First-principles data

* clean β-Ga₂O₃(010) slab, surface O atom (bonded to 2 Ga, and to B of the adsorbate; level with the adsorbate-free surface's top heavy atom) beside reacted BCl3 (split into BCl2 (on Ga and O) and Cl (on Ga)), coverage 0.73 per nm²: PBEsol ΔSCF on r2SCAN+rVV10 geometries (remark: its lab check passed, but had no case like this; the surface is metastable, as it has a lower form; other products may be lower) EB(O 1s) (adsorbate-free surface E_vac = 0, calibrated to one experimental line) 537.91 eV, O 1s BE shift from the substrate signal 1.48 eV